Computed values

| formula | space group | case | method | remark | result |
|---|---|---|---|---|---|
| strontium gold germanide Sr₂AuGe₃ | Fmmm, No. 69 | - | DFT-r2SCAN | - | 5d orbital population per Au atom (occupied states) 9.7; EF-referenced center of mass of the occupied Au 5d partial DOS -5.26 eV; 4s orbital population per Ge atom (occupied states) 1.5; EF-referenced center of mass of the occupied Ge 4s partial DOS -8.99 eV; 4p orbital population per Ge atom (occupied states) 3.4; EF-referenced center of mass of the occupied Ge 4p partial DOS -2.97 eV |
| palladium platinum boride PdPt₂B | Imma, No. 74 | - | DFT-r2SCAN | - | B quadrupolar coupling magnitude 0.094 MHz; highest B NQR frequency 0.048 MHz |
| lanthanum tin phosphide La₂SnP | Cmcm, No. 63 | 119Sn Mössbauer spectrum | r2SCAN+rVV10 | - | Sn isomer shift δ (vs. CaSnO₃ or SnO₂) 1.99 mm/s; quadrupole splitting (QS) at the Sn site 1.63 mm/s; EFG Vzz (Sn) -19.7 ×10²¹ V/m²; η of the EFG at Sn 0.01 |
| barium cerium iron oxide Ba₃CeFe₂O₈ | P3̄m1, No. 164 | - | r2SCAN+U | - | 5p orbital population per Ba atom (occupied states) 5.9; occupied Ba 5p band centre relative to the VBM -11.41 eV; 5d orbital population per Ce atom (occupied states) 1.6; occupied Ce 5d band centre relative to the VBM -3.22 eV; 4f orbital population per Ce atom (occupied states) 0.9; occupied Ce 4f band centre relative to the VBM -1.70 eV |
| copper manganese iridium sulfide CuMnIrS₄ | Imma, No. 74 | - | DFT-r2SCAN | - | mean atomic volume 17.0 A^3/atom |
| Ba8AgZn2 | C2/m | - | DFT-r2SCAN | - | ΔHf -0.08 eV per atom |
| Fe2Pd6Au | C2/m | - | DFT-r2SCAN | - | K0 179 GPa |
| InTiIrO6 | P42nm | - | DFT-r2SCAN | - | E(VB) − E(VB−1) in the spin channel of the valence-band maximum 0.04 eV |
| hafnium iridium germanide HfIrGe | Pnma, No. 62 | - | DFT-r2SCAN | - | dNN(Ir–Ge) 2.49 angstrom; dNN(Hf–Ge) 2.80 angstrom |
| Ca₃GeN | Pm3̄m, No. 221 | - | DFT-r2SCAN | metallic, and in good metals electrons carry most of the heat | bulk/shear modulus ratio 1.42; longitudinal speed of sound 6.13 km s⁻¹; transverse acoustic velocity 3.69 km s⁻¹; average elastic wave velocity vm 4.08 km s⁻¹; characteristic Debye temperature Θ 434 K; minimum lattice thermal conductivity 0.96 W/(m·K) |
| Ba₆AgSe₂I₃ | C2/m, No. 12 | - | r2SCAN+rVV10 | - | average QTAIM charge of Ag -1.84 e; average QTAIM charge of Ba 1.27 e; average QTAIM charge of Se -1.53 e; average QTAIM charge of I -0.92 e |
| C12H8CaN2O6 | P21/c | - | r2SCAN+rVV10 shifted to the HSE06 gap | - | real part of the refractive index at 589 nm with the electric field 35° off the a axis 1.55; b-axis refractive index at 589 nm 1.98; refractive index at 589 nm at 51° to the c axis 2.20 |